DFT results

Within r2SCAN+rVV10, Ni₂Rb₂Br₃Cl₃ (P6₃/mmc) is found to have a calculated min. direct gap of 2.20 eV.
Within PBE, spinel Cr₂ZnSe₄ is found to have an atomic volume of 21.2 A^3/atom.